Q: What does DFT-HSE06 give for a Fe dopant on a Ti site (FeTi) in rutile titanium dioxide (P4$_{2}$/mnm) (spin state with total moment 3 μB for defect charge +1 and 4 μB for defect charge 0) (remark: one charge is never the lowest (negative U); the spin is unsure; a lower electronic state was found; depends on the cell's size; such values missed their lab check)?
A: The energy of the effective phonon mode at charge +1, 1D configuration coordinate for the +1/0 transition is 29 meV, the lattice relaxation energy in charge state 0, starting from the relaxed structure of charge state +1 is 1.28 eV, the Huang–Rhys factor S for relaxation in charge state 0 from the geometry of charge state +1 is 34, the energy of the effective phonon mode at charge 0, 1D configuration coordinate for the +1/0 transition is 33 meV and the emission FWHM at 0 K for electron capture in charge state +1 is 0.56 eV.

Q: What does HISS give for the Mg–Zn complex (MgGa–ZnGa) in gallium nitride (spin state with total moment 2 μB for defect charge 0 and 1 μB for defect charge -1) (remark: such values missed their lab check)?
A: The energy of the effective phonon mode at charge 0, 1D configuration coordinate for the 0/-1 transition is 28 meV, the lattice relaxation energy in charge state -1, starting from the relaxed structure of charge state 0 is 0.85 eV, the Huang–Rhys factor S for relaxation in charge state -1 from the geometry of charge state 0 is 19, the energy of the effective phonon mode at charge -1, 1D configuration coordinate for the 0/-1 transition is 40 meV and the emission FWHM at 0 K for electron capture in charge state 0 is 0.48 eV.

Q: What does DFT-HSE06 give for the Zr–O complex (Zr$_{Si}$–O$_{i}$) in alpha-quartz silica (P3$_{2}$21) (spin state with total moment 2 μB for defect charge +2 and 1 μB for defect charge +1) (remark: it has rearranged away from the named sites; one vibration describes it poorly; such values missed their lab check)?
A: The energy of the effective phonon mode at charge +2, 1D configuration coordinate for the +2/+1 transition is 28 meV, the Huang–Rhys factor S for relaxation in charge state +1 from the geometry of charge state +2 is 52 and the energy of the effective phonon mode at charge +1, 1D configuration coordinate for the +2/+1 transition is 33 meV.

Task: estimate the DFT-r2SCAN result for the Bi–Te complex (BiSi–TeSi) in silicon (spin state with total moment 1 μB for defect charge +2 and 0 μB for defect charge +1) (remark: one charge is never the lowest (negative U); it has rearranged away from the named sites; the pair isn't bound at some charges; one charge would lose its carrier to a band; such values missed their lab check).
Answer: energy of the effective phonon mode at charge +2, 1D configuration coordinate for the +2/+1 transition 6 meV, lattice relaxation energy in charge state +1, starting from the relaxed structure of charge state +2 0.38 eV, Huang–Rhys factor S for relaxation in charge state +1 from the geometry of charge state +2 42, energy of the effective phonon mode at charge +1, 1D configuration coordinate for the +2/+1 transition 9 meV and emission FWHM at 0 K for electron capture in charge state +2 0.07 eV

Task: estimate the DFT-HSE06 result for an interstitial N atom (N$_{i}$) in bixbyite indium(III) oxide (Ia$\bar{3}$) (spin state with total moment 1 μB for defect charge +2 and 2 μB for defect charge +1) (remark: one vibration describes it poorly; such values missed their lab check).
Answer: energy of the effective phonon mode at charge +2, 1D configuration coordinate for the +2/+1 transition 73 meV and energy of the effective phonon mode at charge +1, 1D configuration coordinate for the +2/+1 transition 56 meV

Task: estimate the DFT-r2SCAN result for Zr on Ga's site next to a vacancy of Ga in beta-Ga2O3 (C2/m) (on the Ga site with 4 O neighbours at a mean 1.84 Å and the Ga site with 4 O neighbours at a mean 1.84 Å, net spin 2 μB at charge 0 and 1 μB at charge -1) (remark: it has rearranged away from the named sites; one charge is never the lowest (negative U); such values missed their lab check).
Answer: energy of the effective phonon mode at charge 0, 1D configuration coordinate for the 0/-1 transition 32 meV, lattice relaxation energy in charge state -1, starting from the relaxed structure of charge state 0 0.83 eV, Huang–Rhys factor S for relaxation in charge state -1 from the geometry of charge state 0 19, energy of the effective phonon mode at charge -1, 1D configuration coordinate for the 0/-1 transition 34 meV and emission FWHM at 0 K for electron capture in charge state 0 0.41 eV

Task: estimate the DFT-r2SCAN result for a vacancy of Te in zinc-blende CdTe (F-43m) (net spin 1 μB at charge +1 and 0 μB at charge 0) (remark: one charge is never the lowest (negative U); one vibration describes it poorly; such values missed their lab check).
Answer: energy of the effective phonon mode at charge +1, 1D configuration coordinate for the +1/0 transition 5 meV, Huang–Rhys factor S for relaxation in charge state 0 from the geometry of charge state +1 86 and energy of the effective phonon mode at charge 0, 1D configuration coordinate for the +1/0 transition 13 meV

Q: What does DFT-r2SCAN give for the W–O complex (W$_{In}$–O$_{i}$) in IGZO (P2/m) (cations ordered, In site, first shell of 6 O with mean distance 2.19 Å, m$_{tot}$ = 0 μB at q = +3 and 1 μB at q = +2, metastable (not lowest-energy) state at q = +3) (remark: one charge is never the lowest (negative U); such values missed their lab check)?
A: The energy of the effective phonon mode at charge +3, 1D configuration coordinate for the +3/+2 transition is 30 meV and the energy of the effective phonon mode at charge +2, 1D configuration coordinate for the +3/+2 transition is 25 meV.

Task: estimate the DFT-r2SCAN result for interstitial O in HfO2 (Pca21) (net spin 0 μB at charge +2 and 1 μB at charge +1, in a metastable form at charge +2) (remark: one charge is never the lowest (negative U); one vibration describes it poorly; one charge would lose its carrier to a band; such values missed their lab check).
Answer: energy of the effective phonon mode at charge +2, 1D configuration coordinate for the +2/+1 transition 38 meV, Huang–Rhys factor S for relaxation in charge state +1 from the geometry of charge state +2 160, energy of the effective phonon mode at charge +1, 1D configuration coordinate for the +2/+1 transition 21 meV and emission FWHM at 0 K for electron capture in charge state +2 1.02 eV

Task: estimate the DD-r2SCAN result for the Al–Al complex (AlGe–AlGe) in germanium (spin state with total moment 1 μB for defect charge -1 and 0 μB for defect charge -2) (remark: the pair isn't bound at some charges; such values missed their lab check).
Answer: energy of the effective phonon mode at charge -1, 1D configuration coordinate for the -1/-2 transition 17 meV, lattice relaxation energy in charge state -2, starting from the relaxed structure of charge state -1 0.14 eV, Huang–Rhys factor S for relaxation in charge state -2 from the geometry of charge state -1 7.0, energy of the effective phonon mode at charge -2, 1D configuration coordinate for the -1/-2 transition 21 meV and emission FWHM at 0 K for electron capture in charge state -1 0.13 eV

Q: What does DFT-HSE06 give for O on N's site next to interstitial O in beta-Si3N4 (P63/m) (on the N site with 3 Si neighbours at a mean 1.73 Å, net spin 1 μB at charge 0 and 0 μB at charge -1) (remark: such values missed their lab check)?
A: The energy of the effective phonon mode at charge 0, 1D configuration coordinate for the 0/-1 transition is 40 meV, the lattice relaxation energy in charge state -1, starting from the relaxed structure of charge state 0 is 1.43 eV, the Huang–Rhys factor S for relaxation in charge state -1 from the geometry of charge state 0 is 32, the energy of the effective phonon mode at charge -1, 1D configuration coordinate for the 0/-1 transition is 41 meV and the emission FWHM at 0 K for electron capture in charge state 0 is 0.56 eV.

Q: What does DFT-HSE06 give for a Ga dopant on a Sn site (GaSn) in tetragonal rutile tin dioxide (spin state with total moment 1 μB for defect charge 0 and 0 μB for defect charge -1) (remark: such values missed their lab check)?
A: The energy of the effective phonon mode at charge 0, 1D configuration coordinate for the 0/-1 transition is 27 meV, the lattice relaxation energy in charge state -1, starting from the relaxed structure of charge state 0 is 1.27 eV, the Huang–Rhys factor S for relaxation in charge state -1 from the geometry of charge state 0 is 36, the energy of the effective phonon mode at charge -1, 1D configuration coordinate for the 0/-1 transition is 31 meV and the emission FWHM at 0 K for electron capture in charge state 0 is 0.53 eV.